Simulation summary

[HSE12] Y5ScAl4 in P4/mmm, (110) surface, 7.5 Å film (remark: doubtful: it includes the strain energy of another functional's geometry): surface energy per unit area = 1.23 J m-2
[HSE06 hybrid DFT] Zn3Al(110) in P4/mmm, 9.8 Å slab (remark: doubtful: it includes the strain energy of another functional's geometry): surface energy per unit area = 0.95 J m-2
[HSE06 hybrid DFT] In4NP2As in Cm, (010) surface, 6.0 Å film (remark: doubtful: it includes the strain energy of another functional's geometry): surface energy per unit area = 0.63 J m-2
[DFT-LDA] CaPdGa2Ge(100) in I4mm, 4.1 Å slab (remark: doubtful: it includes the strain energy of another functional's geometry): surface energy per unit area = 1.19 J m-2
[PET-OMat-S (machine-learned potential)] Li3In2(10-11) in R-3m, 7.8 Å slab: surface energy per unit area = 0.66 J m-2
[DFT (PBEsol)] PdSe2(010) in Pa-3, 9.0 Å slab: surface energy per unit area = 0.38 J m-2
[DFT (PBEsol)] RhAgTe4 in P2/m, (100) surface, 10.2 Å film: surface energy per unit area = 0.35 J m-2
[MACE-MPA-0 (machine-learned potential)] Ti2VMo2(0001) in R-3m, 9.0 Å slab: surface energy per unit area = 2.30 J m-2
[r²SCAN+D3(BJ)] IrIn2O6(001) in P42/mnm, 19.7 Å slab (remark: doubtful: it includes the strain energy of another functional's geometry): surface energy per unit area = 1.85 J m-2
[HSEsol] BaPdAg2(10-10) in R-3m, 8.0 Å slab (remark: doubtful: it includes the strain energy of another functional's geometry): surface energy per unit area = 0.72 J m-2
[DFT-LDA] Tl2HgSiTe4(001) in I-42m, 10.5 Å slab (remark: doubtful: it includes the strain energy of another functional's geometry): surface energy per unit area = 0.66 J m-2
[TM] Mg2ScPd2(10-11) in P-3m1, 12.7 Å slab (remark: doubtful: it includes the strain energy of another functional's geometry): surface energy per unit area = 1.28 J m-2
[DFT-LDA] Ru4Ni3 in C2/m, (001) surface, 15.2 Å film (remark: doubtful: it includes the strain energy of another functional's geometry): surface energy per unit area = 3.26 J m-2
[r²SCAN+SOC] MgGaNO(100) in Pca21, 11.2 Å slab (remark: doubtful: it includes the strain energy of another functional's geometry): surface energy per unit area = 1.68 J m-2
[Stillinger-Weber (force field)] HgZnS2 in Cm, (010) surface, 9.8 Å film: surface energy per unit area = 0.89 J m-2
[DFT (PBEsol)] Hf4ZrCo5(110) in P4/mmm, 4.4 Å slab: surface energy per unit area = 1.74 J m-2
[PET-OMat-S (machine-learned potential)] CsCo2S2(100) in I4/mmm, 3.7 Å slab: surface energy per unit area = 0.39 J m-2
[DFT (PBEsol)] Y2NiZn(110) in Fm-3m, 7.3 Å slab: surface energy per unit area = 1.20 J m-2
[r²SCAN+SOC] RuSn2(100) in I4/mcm, 15.9 Å slab: surface energy per unit area = 1.14 J m-2
[HISS] La6GaSb2(10-10) in P-62m, 14.7 Å slab (remark: doubtful: it includes the strain energy of another functional's geometry): surface energy per unit area = 0.72 J m-2
[HSE06 hybrid DFT] CoPdCuSn(11-20) in P3m1, 7.8 Å slab (remark: doubtful: it includes the strain energy of another functional's geometry): surface energy per unit area = -1.09 J m-2
[optPBE-vdW] FePd2Cu in P4/mmm, (110) surface, 7.7 Å film (remark: doubtful: it includes the strain energy of another functional's geometry): surface energy per unit area = 1.67 J m-2
[HSE06 hybrid DFT] SnS in I4/m, (110) surface, 11.8 Å film: surface energy per unit area = 0.06 J m-2
[HSE06 hybrid DFT] Ru2Co3Ni2(010) in Cm, 5.3 Å slab (remark: doubtful: it includes the strain energy of another functional's geometry): surface energy per unit area = 1.93 J m-2